Calculations on intermetallic BaMg$_{11}$Al (space group #12) with r2SCAN yield a mean Bader basin volume (Ba) of 30.8 Å³, a mean Bader basin volume (Mg) of 17.6 Å³ and a mean Bader basin volume (Al) of 64.2 Å³. With r2SCAN, we obtain for As3 N1 S3 Sc8 (space group #166) a mean Bader basin volume (Sc) of 12.2 Å³, a mean Bader basin volume (As) of 31.1 Å³, a mean Bader basin volume (N) of 16.5 Å³ and a mean Bader basin volume (S) of 27.3 Å³. With r2SCAN, we obtain for intermetallic WCo$_{7}$ (space group #187) a mean Bader basin volume (W) of 13.4 Å³ and a mean Bader basin volume (Co) of 10.7 Å³. With r2SCAN+rVV10, we obtain for rubidium tin chloride (Rb$_{2}$SnCl$_{6}$) (space group #225) a mean Bader basin volume (Rb) of 27.4 Å³, a mean Bader basin volume (Sn) of 12.2 Å³ and a mean Bader basin volume (Cl) of 30.7 Å³. With r2SCAN+U, we obtain for CuPt3O6 (space group Cmmm) a mean Bader basin volume (Cu) of 10.0 Å³, a mean Bader basin volume (Pt) of 14.1 Å³ and a mean Bader basin volume (O) of 9.9 Å³. Calculations on neptunium cobalt boride (NpCo$_{2}$B$_{6}$) (space group #71) with r2SCAN yield a mean Bader basin volume (Np) of 16.6 Å³, a mean Bader basin volume (Co) of 9.0 Å³ and a mean Bader basin volume (B) of 7.4 Å³. With r2SCAN, we obtain for intermetallic MgPd$_{4}$In (space group #65) a mean Bader basin volume (Mg) of 5.4 Å³, a mean Bader basin volume (Pd) of 18.6 Å³ and a mean Bader basin volume (In) of 15.8 Å³. With r2SCAN, we obtain for rhodium gold silicide (Rh$_{2}$AuSi$_{4}$) (space group #166) a mean Bader basin volume (Rh) of 18.4 Å³, a mean Bader basin volume (Au) of 21.6 Å³ and a mean Bader basin volume (Si) of 12.8 Å³. Calculations on intermetallic MgAu$_{10}$ (space group #12) with r2SCAN yield a mean Bader basin volume (Mg) of 5.5 Å³ and a mean Bader basin volume (Au) of 18.6 Å³. Calculations on intermetallic La$_{6}$Co$_{13}$Tl (space group #140) with r2SCAN yield a mean Bader basin volume (La) of 26.5 Å³, a mean Bader basin volume (Co) of 13.9 Å³ and a mean Bader basin volume (Tl) of 41.4 Å³. Calculations on ordered AgTe$_{0.5}$Se$_{0.5}$ (space group #1) with r2SCAN+rVV10 yield a mean Bader basin volume (Ag) of 21.5 Å³, a mean Bader basin volume (Te) of 34.7 Å³ and a mean Bader basin volume (Se) of 26.3 Å³. Calculations on barium scandium fluoride (BaSc$_{2}$F$_{8}$) (space group #5) with r2SCAN yield a mean Bader basin volume (Ba) of 24.6 Å³, a mean Bader basin volume (Sc) of 8.2 Å³ and a mean Bader basin volume (F) of 15.2 Å³. With r2SCAN, we obtain for lithium magnesium niobium oxide (Li$_{3}$Mg$_{2}$NbO$_{6}$) (space group #70) a mean Bader basin volume (Li) of 2.9 Å³, a mean Bader basin volume (Mg) of 4.5 Å³, a mean Bader basin volume (Nb) of 8.7 Å³ and a mean Bader basin volume (O) of 14.1 Å³. With r2SCAN, we obtain for intermetallic ScAg$_{8}$In$_{2}$ (space group #12) a mean Bader basin volume (Sc) of 11.4 Å³, a mean Bader basin volume (Ag) of 19.2 Å³ and a mean Bader basin volume (In) of 18.9 Å³. With r2SCAN, we obtain for intermetallic Ni$_{3}$Rh (space group #12) a mean Bader basin volume (Ni) of 10.7 Å³ and a mean Bader basin volume (Rh) of 14.2 Å³. Calculations on intermetallic La$_{5}$Cu$_{2}$Zn (space group #140) with r2SCAN yield a mean Bader basin volume (La) of 28.0 Å³, a mean Bader basin volume (Cu) of 25.4 Å³ and a mean Bader basin volume (Zn) of 31.4 Å³. With r2SCAN, we obtain for bismuth ruthenium oxide (Bi$_{2}$RuO$_{6}$) (space group #12) a mean Bader basin volume (Bi) of 17.2 Å³, a mean Bader basin volume (Ru) of 9.6 Å³ and a mean Bader basin volume (O) of 12.5 Å³. Calculations on intermetallic Mg$_{6}$AgGa (space group #139) with r2SCAN yield a mean Bader basin volume (Mg) of 15.9 Å³, a mean Bader basin volume (Ag) of 34.6 Å³ and a mean Bader basin volume (Ga) of 34.0 Å³. With r2SCAN, we obtain for intermetallic Ta$_{2}$WCo$_{9}$ (space group #123) a mean Bader basin volume (Ta) of 12.2 Å³, a mean Bader basin volume (W) of 13.2 Å³ and a mean Bader basin volume (Co) of 11.4 Å³. With r2SCAN, we obtain for Bi7 F11 O5 (space group #5) a mean Bader basin volume (Bi) of 17.9 Å³, a mean Bader basin volume (O) of 12.6 Å³ and a mean Bader basin volume (F) of 14.0 Å³. Calculations on In1 S3 Sb1 (space group #62) with r2SCAN+rVV10 yield a mean Bader basin volume (In) of 15.0 Å³, a mean Bader basin volume (Sb) of 23.2 Å³ and a mean Bader basin volume (S) of 26.7 Å³. With r2SCAN, we obtain for lanthanum copper zinc silicide (LaCuZnSi$_{2}$) (space group #119) a mean Bader basin volume (La) of 21.0 Å³, a mean Bader basin volume (Cu) of 14.8 Å³, a mean Bader basin volume (Zn) of 14.4 Å³ and a mean Bader basin volume (Si) of 19.1 Å³. Calculations on C$_{14}$H$_{14}$Fe$_{2}$O$_{8}$Se (space group #2) with r2SCAN+rVV10 yield a mean Bader basin volume (Fe) of 9.3 Å³, a mean Bader basin volume (H) of 6.4 Å³, a mean Bader basin volume (C) of 8.6 Å³, a mean Bader basin volume (O) of 17.8 Å³ and a mean Bader basin volume (Se) of 27.1 Å³. Calculations on vanadium chromium germanide (VCrGe) (space group #62) with r2SCAN yield a mean Bader basin volume (V) of 11.7 Å³, a mean Bader basin volume (Cr) of 12.3 Å³ and a mean Bader basin volume (Ge) of 18.5 Å³. With r2SCAN, we obtain for intermetallic TiNiAl (space group #38) a mean Bader basin volume (Ti) of 11.6 Å³, a mean Bader basin volume (Ni) of 19.0 Å³ and a mean Bader basin volume (Al) of 11.0 Å³. Calculations on barium lanthanum iridium oxide (Ba$_{2}$LaIrO$_{6}$) (space group #12) with r2SCAN yield a mean Bader basin volume (Ba) of 23.7 Å³, a mean Bader basin volume (La) of 17.3 Å³, a mean Bader basin volume (Ir) of 11.1 Å³ and a mean Bader basin volume (O) of 13.6 Å³. Calculations on Pd13Ag3 (space group Amm2) with r2SCAN yield a mean Bader basin volume (Pd) of 15.4 Å³ and a mean Bader basin volume (Ag) of 14.9 Å³. Calculations on C$_{5}$H$_{4}$Br$_{2}$CuN (space group #14) with r2SCAN+rVV10 yield a mean Bader basin volume (N) of 13.4 Å³, a mean Bader basin volume (H) of 6.2 Å³, a mean Bader basin volume (Cu) of 13.9 Å³, a mean Bader basin volume (C) of 10.4 Å³ and a mean Bader basin volume (Br) of 33.3 Å³. With r2SCAN+U, we obtain for H1 O5 P1 V1 (space group #2) a mean Bader basin volume (V) of 6.7 Å³, a mean Bader basin volume (H) of 1.9 Å³, a mean Bader basin volume (P) of 2.7 Å³ and a mean Bader basin volume (O) of 14.6 Å³. With r2SCAN, we obtain for LiBi3O4At2 (space group Amm2) a mean Bader basin volume (Li) of 3.9 Å³, a mean Bader basin volume (Bi) of 20.6 Å³, a mean Bader basin volume (O) of 15.1 Å³ and a mean Bader basin volume (At) of 46.1 Å³. Calculations on Br6 H1 Pd1 Rb1 (space group #2) with r2SCAN+rVV10 yield a mean Bader basin volume (Rb) of 28.6 Å³, a mean Bader basin volume (Pd) of 14.3 Å³, a mean Bader basin volume (H) of 3.4 Å³ and a mean Bader basin volume (Br) of 34.3 Å³. Calculations on bismuth vanadium oxide (Bi$_{4}$V$_{2}$O$_{11}$) (space group #2) with r2SCAN yield a mean Bader basin volume (Bi) of 18.3 Å³, a mean Bader basin volume (V) of 7.4 Å³ and a mean Bader basin volume (O) of 14.7 Å³.